Computed values

Y₂GeSiO₇ (space group #8), +2% equibiaxial strain in (001)
functional: WC
effective mass of electrons: 0.47 m0